crystal	symmetry	theory	real part ε$_1$ of the complex permittivity for 633 nm light	ε$_2$ at 633 nm
BaMgCuSn$_2$	I$\bar{4}$m2, tetragonal	r2SCAN meta-GGA	6.2	15
BaZn$_2$	C2/m, monoclinic	r2SCAN meta-GGA	-6.3	15
Pd8Se	I4/mmm	r2SCAN meta-GGA	-17	19
YCu9Si2	I41/amd	r2SCAN meta-GGA	-6.4	16
Sc4Ag2GaAl	R-3m	r2SCAN meta-GGA	1.1	16
AgAuSn$_4$	I$\bar{4}$m2, tetragonal	r2SCAN meta-GGA	-35	21
Pd$_4$AgAu$_3$	P2/m, monoclinic	r2SCAN meta-GGA	-9.2	18
Ti$_6$Ni$_2$N	C2/m, monoclinic	r2SCAN meta-GGA	-3.1	22
Y3Ir8Zn	R3m	r2SCAN meta-GGA	-12	43
HfNbRh$_6$	P4/mmm, tetragonal	r2SCAN meta-GGA	7.3	35
PtCu$_2$Zn	I$\bar{4}$m2, tetragonal	r2SCAN meta-GGA	-11	18
VFeBeGa	F$\bar{4}$3m, cubic	r2SCAN meta-GGA	7.3	22